Within PBE linear response, Monte Carlo, Co3AuN (Pm-3m) (transition: Curie) is found to have a Curie temperature from linear-response exchange parameters of 643 K.